Crystal; System; Theory; Remark; Isotropic ²⁷Al hyperfine coupling a [MHz]; Axial ²⁷Al hyperfine coupling b (A∥ = a + 2b) [MHz]
AlN; defect pair of germanium replacing aluminum and a nitrogen-site vacancy (GeAl–VN), charge -3, spin 1/2, about Cs symmetry, nucleus: Al with 4 N at 1.83 to 2.02 Å, 2.77 Å from the atom with the most spin; DD-PBE0 on HSE06 geometries; the isotropic part lacks core polarization; -5.30; 0.13
sapphire (Al2O3); defect pair of calcium replacing aluminum and fluorine replacing oxygen (CaAl–FO), charge +1, spin 1/2, about C1 symmetry, nucleus: Al with 6 O at 1.85 to 1.97 Å, 1.87 Å from the atom with the most spin; r2SCAN on HSE06 geometries; the isotropic part lacks core polarization; -11.4; 0.65